Simulation summary

HfAgZn in I4mm by DFT (PBEsol) => wavenumber of the lowest-lying optical phonon at the Brillouin zone centre (negative if imaginary) 113.8 cm⁻¹
Ca2Ni3CuSi2 in P3m1, #156 by DFT (PBEsol) => wavenumber of the lowest-lying optical phonon at the Brillouin zone centre (negative if imaginary) 58.16 cm⁻¹
TiPt2 in Immm by DFT (PBEsol) => wavenumber of the lowest-lying optical phonon at the Brillouin zone centre (negative if imaginary) 91.00 cm⁻¹
TaNi5 in C2/m, #12 by DFT (PBEsol) => wavenumber of the lowest-lying optical phonon at the Brillouin zone centre (negative if imaginary) 147.8 cm⁻¹
Sr4SSe3 in P2/c, #13 by DFT (PBEsol) => wavenumber of the lowest-lying optical phonon at the Brillouin zone centre (negative if imaginary) 69.25 cm⁻¹
SrAu4CuGa2 in R-3m by PET-OMat-S (machine-learned potential) => wavenumber of the lowest-lying optical phonon at the Brillouin zone centre (negative if imaginary) 25.20 cm⁻¹
Hf2AsP in R3m by DFT (PBEsol) => wavenumber of the lowest-lying optical phonon at the Brillouin zone centre (negative if imaginary) 125.0 cm⁻¹
CoS2O6F2 (cobalt(II) fluorosulfate) in P-3, #147 by rVV10 => wavenumber of the lowest-lying optical phonon at the Brillouin zone centre (negative if imaginary) 105.1 cm⁻¹
Cd4HgS2Se3 in R3m, #160 by PET-MAD-S 1.6+D3(BJ) (machine-learned potential) => wavenumber of the lowest-lying optical phonon at the Brillouin zone centre (negative if imaginary) 18.14 cm⁻¹
Y2FeIrGa4 in Amm2, #38 by PET-OMat-S (machine-learned potential) (remark: not the ground state) => wavenumber of the lowest-lying optical phonon at the Brillouin zone centre (negative if imaginary) 58.26 cm⁻¹
RuRh2Co in P4/mmm, #123 by r2SCAN meta-GGA (remark: doubtful) => wavenumber of the lowest-lying optical phonon at the Brillouin zone centre (negative if imaginary) 137.7 cm⁻¹
Cd5S2Se2Te in Cm, #8 by PET-OMAD-S (machine-learned potential) => wavenumber of the lowest-lying optical phonon at the Brillouin zone centre (negative if imaginary) 30.21 cm⁻¹
AsSeCl in P21/m, #11 by rev-vdW-DF2 => wavenumber of the lowest-lying optical phonon at the Brillouin zone centre (negative if imaginary) 65.14 cm⁻¹
RuCoCu2 in P4/mmm, #123 by PET-OMat-S (machine-learned potential) => wavenumber of the lowest-lying optical phonon at the Brillouin zone centre (negative if imaginary) 104.0 cm⁻¹
Ca2MoN3 in P-1, #2 by DFT (PBEsol) => wavenumber of the lowest-lying optical phonon at the Brillouin zone centre (negative if imaginary) 111.6 cm⁻¹
V2ZnN in P63/mmc by PET-MAD-S 1.6 (machine-learned potential) => wavenumber of the lowest-lying optical phonon at the Brillouin zone centre (negative if imaginary) 86.52 cm⁻¹
CdHg2ZnS4 in P3m1, #156 by Stillinger-Weber (force field) => wavenumber of the lowest-lying optical phonon at the Brillouin zone centre (negative if imaginary) 43.99 cm⁻¹
Y3CuGa2Al3 in P-62m, #189 by DFT (PBEsol) => wavenumber of the lowest-lying optical phonon at the Brillouin zone centre (negative if imaginary) 116.0 cm⁻¹
WSnS3Se in Imm2, #44 by DFT (PBEsol) => wavenumber of the lowest-lying optical phonon at the Brillouin zone centre (negative if imaginary) 26.29 cm⁻¹
K2Hg2AsSb in P3m1, #156 by PET-OMat-S (machine-learned potential) => wavenumber of the lowest-lying optical phonon at the Brillouin zone centre (negative if imaginary) 26.16 cm⁻¹
InSb3S6 in Cmc21 by PET-OMat-S+D3(BJ) (machine-learned potential) => wavenumber of the lowest-lying optical phonon at the Brillouin zone centre (negative if imaginary) 23.41 cm⁻¹
NbV2W3Mo6 in Cmmm, #65 by DFT (PBEsol) => wavenumber of the lowest-lying optical phonon at the Brillouin zone centre (negative if imaginary) 104.4 cm⁻¹
Sr2Cu3Al6 in P-62m, #189 by DFT (PBEsol) => wavenumber of the lowest-lying optical phonon at the Brillouin zone centre (negative if imaginary) 97.97 cm⁻¹
YCoSb2 in P4/nmm, #129 by MACE-MPA-0 (machine-learned potential) => wavenumber of the lowest-lying optical phonon at the Brillouin zone centre (negative if imaginary) 54.43 cm⁻¹